formula & symmetry & case & functional & remark & result \\
\hline
amorphous indium gallium zinc oxide with an atomic ratio of In:Ga:Zn = 1:4:1 & - & O atom (bonded to 1 In, 1 Ga and 1 Zn; 3.06 Å from the defect) at an O vacancy (charge +2; the missing O was bonded to 3 Ga; nearest metals Ga at 2.0 Å, Ga at 2.1 Å, Ga at 2.2 Å, Ga at 2.9 Å and Ga at 3.5 Å) & DFT-r2SCAN & not checked against measurements; a learned potential made the glass; includes a lasting rearrangement of the glass; without the cell's charged background, about 0.2 eV higher per unit of positive charge; with the core hole its sign may differ & O 1s binding energy shift without final-state effects, relative to the O average in the defect-free film -0.03 eV; O 1s binding energy shift without final-state effects, relative to the same atom in the absence of the defect 0.18 eV \\
amorphous indium gallium zinc oxide with an atomic ratio of In:Ga:Zn = 5:1:6 & - & Zn atom (bonded to 4 O at 1.92 to 2.02 Å), defect-free, quenched sample 2 & r²SCAN with semicore states & such values missed their lab check; a learned potential made the glass & ⁶⁷Zn NMR quadrupolar coupling parameter C_Q -15.5 MHz \\
CH adsorbed on Rh(111) already carrying 4.0 I adatoms per square nanometre & - & 1.01 nm² cell & RPBE//rev-vdW-DF2 & the same calculation in rev-vdW-DF2 missed its lab check on clean surfaces & ΔE$_{form}$ (ref. CH$_4$(g) and H$_2$(g)) 1.37 eV; weakening of adsorption relative to the clean surface (positive if weaker) 0.35 eV \\
hydroxylated (0001) face of La$_2$O$_3$ in the hexagonal phase with an areal density of 10.0 OH per nm² & - & band of the O-H stretch of OH bonded to three La (8 modes per cell), 1.2 nm² cell & DFT-PBEsol & one of several forms of this termination & mean bond length ⟨r⟩ of the stretching bonds 0.974 Å \\
the (32-51) twin boundary in WC-type TaN & - & - & RPBE & not checked against measurements & interfacial work of separation 2.84 J m-2 \\
wurtzite-structure AlN containing 16.7 at.% beryllium and 16.7 at.% germanium relative to total cations & - & stress-free, one quasi-random Al32Be8Ge8N48 cell & r²SCAN+rVV10 & this method missed its lab check & electromechanical coupling factor kt² 3.7 % \\
α-cristobalite SiO2(101) with 4.9 NH2 per nm² & - & band of the antisymmetric C-H stretch of CH3 bonded to N (the higher in wavenumber of 2 such; 2 modes per cell) at the reacting site after the step N-H* + Hf(NEtMe)4 → N-Hf(NEtMe)3* + HNEtMe, 1.6 nm² cell & r²SCAN+rVV10 & one of several forms of this termination; the product may have lower forms & mean bond length ⟨r⟩ of the stretching bonds 1.095 Å; Cartesian harmonic force constant k coupling the two atoms along their bond 29.2 eV/Å²; fraction of the band's vibrational character from the assigned motion 70 % \\
Zr-alloyed SrTiO$_3$ perovskite with 1 Zr on the Ti sublattice per 4 formula units & - & (001) film at -1% biaxial strain, space group P1, pseudocubic axes a ≤ b & DFT (LDA) & the same calculation in PBEsol on the r2SCAN+rVV10 structure missed its lab check; for one orientation of the dopants & ion-clamped dielectric constant in the a direction 5.77; ε$_∞$ (E ∥ b) 5.77; optical dielectric constant along the c axis 5.60 \\
polar orthorhombic (Pca21) Hf$_{0.5}$Zr$_{0.5}$O$_2$ & - & (111) film at +3% biaxial strain, one quasi-random Hf16Zr16O64 cell, lowest unconstrained path found for polarization reversal in 32 formula units & DFT-r2SCAN & not checked against measurements & polarization reversal barrier 19.5 meV per formula unit \\
Ti$_3$Si & P4$_2$/n & - & RPBE//rev-vdW-DF2 & - & formation energy -0.5 eV atom⁻¹ \\
formation of N(CH$_3$)$_2$* and SiI$_3$* from SiI$_3$N(CH$_3$)$_2$* on (021)-oriented C49-TiSi$_2$ with silicon termination (axis convention a < c < b) & - & - & r²SCAN+rVV10//rev-vdW-DF2 & not checked against measurements; the surface itself rearranges; an adsorbate has partly split & ΔE of reaction with adsorbates at infinite separation -1.17 eV \\
perovskite compound SrTiO$_3$ & - & (001) film clamped to the lattice of BaSnO3, space group Ima2, pseudocubic axes a ≤ b & PBEsol on r²SCAN+rVV10 geometries & not checked against measurements & mean Born effective charge Z*$_{aa}$ of Sr 2.64 e; bb component of the Born effective charge tensor averaged over Sr sites 2.64 e; ⟨Z*$_{cc}$⟩ of Sr 2.43 e; mean Born effective charge Z*$_{aa}$ of Ti 5.03 e; bb component of the Born effective charge tensor averaged over Ti sites 5.03 e; ⟨Z*$_{cc}$⟩ of Ti 6.49 e \\
underdense amorphous InGaZnO$_4$ of density 5.53 g/cm³ & - & Zn atom (bonded to 4 O; 3.38 Å from the defect) at an O vacancy holding one H (charge +1; as H on metal; the missing O was bonded to 2 In and 1 Zn; nearest metals In at 2.1 Å, In at 2.1 Å, Zn at 2.7 Å, Zn at 3.6 Å and Zn at 3.6 Å) & HSE06 on r²SCAN geometries & such values missed their lab check; a learned potential made the glass & ⁶⁷Zn NMR quadrupolar coupling parameter C_Q -21.0 MHz \\
Si(100)-(2×1), with one H on each dimer atom, then modified (added HF: 0.8 per nm²) & - & recoil ejection of F from the surface, kick along the outward normal to the F atom, which has 1 F-Si bond to the surface and is outermost, 1.18 nm² cell at 0 K & RPBE on r²SCAN geometries & the same calculation in r2SCAN missed its lab check on differences between elements' cohesive energies & rigid dissociation energy for loss of neutral F (no atoms relaxed) 5.72 eV \\
gas-phase reaction CH2CHCHCCCH2 → CH2CCCHCCH + H2 & - & - & CCSD(T)//PBE0-D3(BJ) & not checked against measurements & enthalpy of reaction at 298 K 185.9 kJ mol⁻¹ \\
pair of neutral Te and I atoms in vacuum & - & lowest electronic state found, relative to the separate atoms & scalar-relativistic PBE0 & not checked against measurements & interatomic potential energy U(r) at r = 0.8 Å 790.3 eV; interatomic potential energy U(r) at r = 0.9 Å 504.6 eV; interatomic potential energy U(r) at r = 1 Å 324.6 eV; interatomic potential energy U(r) at r = 1.1 Å 213.2 eV; interatomic potential energy U(r) at r = 1.2 Å 143.4 eV; interatomic potential energy U(r) at r = 1.3 Å 98.18 eV \\